Calculated properties

compound  symmetry  system  method  remark  result
Pt-Li compound Pt5Li  P4/mmm  -  PBEsol  without LO-TO splitting  maximum zone-center phonon frequency (no LO-TO splitting) 439 cm⁻¹
lead oxide PbO2  I4/m  uniaxially strained by -4.5% along [110]  CHGNet 0.3.0 (machine-learned potential)  -  E_strained − E_unstrained -0.169 meV per atom; tension-positive uniaxial stress -0.430 GPa
Hg3Mg3Se2S4  Cm  -  HSE06  -  average Mg-site bond length (4 nearest neighbors) 2.515 Å
lanthanum yttrium oxide LaYO3  P-3m1  2:2 superlattice  BEEF-vdW  -  average volume per atom 15.4 Å³ per atom